crystal	symmetry	functional	minimum distance from Ga to its nearest neighbors [Å]	maximum first-shell bond length around gallium [Å]
Ni₃Ga₂Sb₂	No. 12	PBE	2.408	2.492
Ga₃AlAs₄	No. 6	PBEsol	2.459	2.473
Y3Ir2Ga2Sb2	C2/m	PBEsol	2.504	2.504
In4Ga2As3Sb3	C2	r2SCAN	2.487	2.666